Crystal & Space group & Case & Theory & Vacuum work function [eV] \\
\hline
Nb$_{3}$N & Pnma & (001) slab, 8.1 Å film & hybrid DFT (HSE06) & 3.42 \\
SrMgZn & P$\bar{6}$m2 & (11$\bar{2}$0) slab, 4.8 Å film & hybrid DFT (HSE06) & 2.98 \\